Calculated properties

When ordered Cs0.5Li0.5ReO4 in P-3m1 is calculated with r2SCAN meta-GGA, the energy separation between the two highest valence bands is 0.09 eV.
When CsScSnI6 in P312 is calculated with r2SCAN+rVV10, the energy separation between the two highest valence bands is 0.71 eV.
We ran r2SCAN meta-GGA on Rb3Cd2Cl2F5 in I4/mmm and found that its energy separation between the two highest valence bands is 0.18 eV.
We ran r2SCAN+rVV10 on NdTeO3Br in P4/nmm and found that its energy separation between the two highest valence bands is 0.00 eV.
We ran r2SCAN+rVV10 on LiAgGa2Te4 in I-4 and found that its energy separation between the two highest valence bands is 0.07 eV.
When BiCu2AlS4 in I-42m is calculated with r2SCAN meta-GGA, the energy separation between the two highest valence bands is 0.05 eV.
When HfS2 in R-3m is calculated with r2SCAN+rVV10, the energy separation between the two highest valence bands is 0.01 eV.
We ran r2SCAN+rVV10 on SnBSe3 in P1 and found that its energy separation between the two highest valence bands is 0.37 eV.
We ran r2SCAN+rVV10 on SrTeS3 in P212121 and found that its energy separation between the two highest valence bands is 0.22 eV.
When Cs6Ho21S34Cl in C2/m is calculated with r2SCAN+rVV10, the energy separation between the two highest valence bands is 0.01 eV.
We ran r2SCAN+rVV10 on C5H6S4 in C2/c and found that its energy separation between the two highest valence bands is 0.00 eV.
We ran r2SCAN+U on Sr2CoNbO6 in Fm-3m and found that its energy separation between the two highest valence bands is 0.00 eV.
We ran r2SCAN meta-GGA on BaSi2TeO8 in C2/m and found that its energy separation between the two highest valence bands is 0.09 eV.
We ran r2SCAN meta-GGA on Li3IrH6 in Pnma and found that its energy separation between the two highest valence bands is 0.00 eV.
We ran r2SCAN meta-GGA on ordered Rb1.5Na0.5CO3 in P-3m1 and found that its energy separation between the two highest valence bands is 0.06 eV.
When C30H38N6O4 in P-1 is calculated with r2SCAN+rVV10, the energy separation between the two highest valence bands is 1.25 eV.